DFT-r2SCAN predicts that Mn6SiB2 (Immm, orthorhombic) has a crystal density of 6.69 g cm⁻³, a decomposition energy (negative if stable) of 85 meV per atom, a cohesive energy per atom of 4.30 eV per atom and a DOS at the Fermi level of 0.44 per eV per atom.
DFT-r2SCAN gives a (201)-oriented surface of YCoSn (Pnma, orthorhombic) an electron work function of 3.83 eV.
r2SCAN+U predicts that tetragonal spinel cobalt manganite has a crystal density of 5.07 g cm⁻³ and a decomposition energy (negative if stable) of -28 meV per atom.
r2SCAN+rVV10 predicts that Sr3SnCl8 (I4/mmm, tetragonal) has a magnetic moment of 0.00 μB/atom.
DFT-r2SCAN predicts that TiCrC2 (P6_3/mmc, hexagonal) has a crystal density of 5.65 g cm⁻³, a decomposition energy (negative if stable) of 60 meV per atom, a cohesive energy per atom of 6.28 eV per atom and a DOS at the Fermi level of 0.08 per eV per atom.
DFT-r2SCAN predicts that CaF2-type uranium dinitride has a relative energy of the rutile phase of 168 meV per atom.
DFT-r2SCAN predicts that a (031)-oriented surface of Y3Os (Pnma, orthorhombic) has an electron work function of 3.12 eV.
DFT-HSE06 gives Nowotny–Juza lithium zinc phosphide a calculated direct band gap of 2.58 eV.
DFT-r2SCAN predicts that Zr6PtSb2 (P-62m, hexagonal) has a magnetic moment of 0.00 μB/atom.
DFT-HSE06 predicts that Ca3Al3N5 (P-1, triclinic) has a calculated E_gap of 3.81 eV.
DFT-r2SCAN gives a (0001)-oriented surface of PbSb2O6-type strontium metaantimonate (remark: may be polar) a surface energy γ of 2.20 J m-2.
PBEsol+DMFT at 600 K with a fixed double counting, paramagnetic gives GdFe2B2 (I4/mmm, tetragonal) a DMFT gap in the paramagnetic phase of 0.0 eV, a DMFT mass enhancement of 1.84, a DMFT Sommerfeld coefficient C_el/T per formula unit of 33.3 mJ/(mol K²), a max. local √⟨m_z²⟩ (DMFT) of 1.87 Bohr magnetons and a largest long-time local moment (z component, paramagnetic DMFT) of 0.69 Bohr magnetons.